DFT results

- wet-chemical oxidation of the Ge-Si bond in SiGe (GeH2(OH)-SiH3 cluster) by F⁻-containing aqueous H2O2, 3 further explicit waters, etchant at 1 mol/L, its parts already together, multistep oxidation: PBE0-D3(BJ)/SMD//B3LYP-D4 (remark: this method missed its lab check; the change with temperature is unreliable; ωB97M-V's barriers for Ge and SiGe are far above those from measured etch rates) log₁₀(k_TST/s⁻¹) per bond (80 °C, [preassociated etchant] = 1 M) 1.1
- aqueous Si-Si bond oxidation by H2O2 with added NH3 in the SiH(SiH3)F-SiH3 cluster used to model silicon, 3 further explicit waters, etchant at 1 mol/L, its parts already together, multistep oxidation: PBE0-D3(BJ)/SMD//B3LYP-D4 (remark: this method missed its lab check; the change with temperature is unreliable) log₁₀(k_TST/s⁻¹) per bond (80 °C, [preassociated etchant] = 1 M) 6.1
- the aqueous oxidation of the Si-Ge bond of SiH2(GeH3)-GeH3 (a cluster model of SiGe) by H2O2, 6 further explicit waters, etchant at 1 mol/L, multistep oxidation: LC-ωPBE-D3(BJ)/SMD//B3LYP-D4 (remark: this method missed its lab check; the change with temperature is unreliable; ωB97M-V's barriers for Ge and SiGe are far above those from measured etch rates) log10 of the Eyring rate constant per bond (s⁻¹) at 80 °C and 1 M etchant -10.0
- Si–Si bond of the Si cluster SiH(SiH3)2–SiH3 oxidized by aqueous H2O2 in the presence of H3O⁺, 3 further explicit waters, etchant at 1 mol/L, its parts already together, one-step oxidation: LC-ωPBE-D3(BJ)/SMD//B3LYP-D4 (remark: this method missed its lab check; the change with temperature is unreliable) log₁₀(k_TST/s⁻¹) per bond (80 °C, [preassociated etchant] = 1 M) -10.7
- aqueous Mo–N bond scission via acid hydrolysis with H3O⁺ in a MoO2(OH)-NHMoO2OH cluster representing the oxidized surface of molybdenum nitride, 3 further explicit waters, etchant at 1 mol/L, hydrolysis: ωB97M-V/C-PCM//B3LYP-D4 (remark: this method missed its lab check; the change with temperature is unreliable; the metal has fewer neighbors than in many solids, so may react far more easily than its film; the metal may hold too few waters; ωB97M-V's barriers on metals are below measured ones; forms with a further bridge, which can be much lower, were left out) log10 of the Eyring rate constant per bond (s⁻¹) at 80 °C and 1 M etchant 7.1, log10 of the Eyring rate constant per bond (s⁻¹) at 160 °C and 1 M etchant 8.0
- wet chemical oxidation of the Si-Si bond in silicon (cluster model Si(SiH3)2F-SiH3) by aqueous ClO⁻, 3 further explicit waters, etchant at 1 mol/L, multistep oxidation: ωB97M-V/C-PCM//B3LYP-D4 (remark: this method missed its lab check; the change with temperature is unreliable; rough, as its top isn't a saddle; only the oxidant's O transfer was searched, and its Cl transfer may be much faster) log10 of the Eyring rate constant per bond (s⁻¹) at 80 °C and 1 M etchant 6.6
- aqueous cleavage of the Si-H bond of Si(CH3)3-H (a cluster model of hydrogen-rich SiC or SiCO) by HF, 3 further explicit waters, etchant at 1 mol/L, direct path with no adduct: PBE0-D3(BJ)/SMD//B3LYP-D4 (remark: this method missed its lab check; the change with temperature is unreliable) log10 of the Eyring rate constant per bond (s⁻¹) at 80 °C and 1 M etchant -7.6
- Ge wet-etch step modeled by Ge-Ge cleavage of the GeH2(GeH3)-GeH3 cluster with F⁻(aq), 6 further explicit waters, etchant at 1 mol/L, direct path with no adduct: PBE0-D3(BJ)/SMD//B3LYP-D4 (remark: this method missed its lab check; the change with temperature is unreliable; ωB97M-V's barriers for Ge and SiGe are far above those from measured etch rates) log10 of the Eyring rate constant per bond (s⁻¹) at 80 °C and 1 M etchant -10.6
- the aqueous oxidation of the Al-N bond of Al(OH)2(H2O)-NH2 (a cluster model of AlN) by Br2, 3 further explicit waters, etchant at 1 mol/L, multistep oxidation: r²SCAN-D4/SMD//B3LYP-D4 (remark: this method missed its lab check; the change with temperature is unreliable; the metal has fewer neighbors than in many solids, so may react far more easily than its film; the metal may hold too few waters; ωB97M-V's barriers on metals are below measured ones) log10 of the Eyring rate constant per bond (s⁻¹) at 80 °C and 1 M etchant -2.8
- SiF3-C2H5 cluster (modelling a low-k film, as deposited or after a plasma) undergoing Si-C bond cleavage by HF in water, 3 further explicit waters, etchant at 1 mol/L, associative path: LC-ωPBE-D3(BJ)/SMD//B3LYP-D4 (remark: this method missed its lab check; the change with temperature is unreliable) log10 of the Eyring rate constant per bond (s⁻¹) at 80 °C and 1 M etchant -8.8
- aqueous cleavage of the Ge-Si bond of Ge(OH)-Si at a corner of a ten-atom cage cut from silicon and capped with H, as on a (111) face, with Si elsewhere (a cluster model of SiGe) by F⁻, 3 further explicit waters, etchant at 1 mol/L, direct path with no adduct: PBE0-D3(BJ)/SMD//B3LYP-D4 (remark: this method missed its lab check; the change with temperature is unreliable; ωB97M-V's barriers for Ge and SiGe are far above those from measured etch rates) log10 of the Eyring rate constant per bond (s⁻¹) at 80 °C and 1 M etchant -10.4
- Si–O bond cleavage in Si(OH)F2-OSiH3 (a cluster model of SiO2) by F⁻ in aqueous solution, 4 further explicit waters, etchant at 1 mol/L, associative path: ωB97M-V/C-PCM//B3LYP-D4 (remark: this method missed its lab check; the change with temperature is unreliable) log10 of the Eyring rate constant per bond (s⁻¹) at 80 °C and 1 M etchant 3.2